DFT results

With rigid-ion Morse (force field), we obtain for 2H-ScCuO2 (-1.6% equibiaxial strain in (0001)) a strain-induced change in total energy of 5.697 meV per atom and a mean biaxial stress (tension positive) of -4.621 GPa.
With PBEsol, we obtain for TiGeSi2N4O2 (P1, no. 1) (-1.2% uniaxial deformation along [010]) a strain-induced change in total energy of 1.012 meV per atom and a uniaxial stress (tension positive) of -1.893 GPa.
Calculations on CaZrCd4Sb4 (P2/m, no. 10) (-0.5% equibiaxial strain in (001)) with PET-OMAD-S (machine-learned potential) (remark: doubtful: it relaxed to a cell whose proportions differ from the given one's by over 8%) yield a strain-induced change in total energy of 0.143 meV per atom and a mean biaxial stress (tension positive) of -0.183 GPa.
With PBEsol, we obtain for a 2D slab of TiSn2S6 (-0.75% equibiaxial in-plane strain) a strain-induced change in total energy of 1.544 meV per atom and a mean in-plane stress (σ_xx + σ_yy)/2 (negative in compression) of -0.695 N/m.